Computed values

r²SCAN run on Sc6Ag5Sn (space group Immm) finished: DOS at the Fermi level = 0.71 per eV per atom
r²SCAN run on NbFe₄Ag (space group F4̄3m) finished: DOS at the Fermi level = 0.99 per eV per atom
r²SCAN run on YRhZn₁₁ (space group C2/m) finished: DOS at the Fermi level = 0.32 per eV per atom
r²SCAN run on In₆SnBi (space group P4/mmm) finished: DOS at the Fermi level = 0.44 per eV per atom
r²SCAN run on La₂AuAl₃ (space group P6₃/mmc) finished: DOS at the Fermi level = 0.42 per eV per atom
r2SCAN+rVV10 run on CdBiSb (space group P3m1) finished: DOS at the Fermi level = 0.41 per eV per atom
r²SCAN run on Cu₈GaAl₂ (space group C2/m) finished: DOS at the Fermi level = 0.27 per eV per atom
r2SCAN+rVV10 run on Bi₂Cu₂InO₄Se₂ (space group I4/mmm) finished: DOS at the Fermi level = 0.19 per eV per atom
r²SCAN run on Ca₃CuAu (space group C2/m) finished: DOS at the Fermi level = 0.69 per eV per atom
r²SCAN run on Sr₃Cu₂Zn₄ (space group C2/m) finished: DOS at the Fermi level = 0.66 per eV per atom
r²SCAN run on Ti₄VSiSb₂ (space group I4/mcm) finished: DOS at the Fermi level = 0.80 per eV per atom
r²SCAN run on LaYAgAu (space group Amm2) finished: DOS at the Fermi level = 0.70 per eV per atom
r²SCAN run on MgZrMn₂Ge₂ (space group P4mm) finished: DOS at the Fermi level = 0.26 per eV per atom
r²SCAN run on ScIr2Ga (space group Fm-3m) finished: DOS at the Fermi level = 0.084 per eV per atom
r²SCAN run on Mg₃InGa₈ (space group P3m1) finished: DOS at the Fermi level = 0.36 per eV per atom
r²SCAN run on CuBSe₂ (space group C2/m) finished: DOS at the Fermi level = 0.16 per eV per atom
r²SCAN run on Ti₆IrBi₂ (space group P6̄2m) finished: DOS at the Fermi level = 0.41 per eV per atom
r²SCAN run on AgMn3Cr8S16 (space group R3m) finished: DOS at the Fermi level = 0.26 per eV per atom
r²SCAN run on Y₂RuRhZn (space group Imm2) finished: DOS at the Fermi level = 0.51 per eV per atom
r²SCAN run on HfNi₄Zn (space group F4̄3m) finished: DOS at the Fermi level = 0.69 per eV per atom
r²SCAN run on NbMo4 (space group C2/m) finished: DOS at the Fermi level = 0.49 per eV per atom
r²SCAN run on YNi4P3 (space group P4/mmm) finished: DOS at the Fermi level = 0.56 per eV per atom
r²SCAN run on Co7Pt (space group Fm-3m) finished: DOS at the Fermi level = 0.81 per eV per atom
r²SCAN run on Mg₁₂InSn₃ (space group P4/mmm) finished: DOS at the Fermi level = 0.38 per eV per atom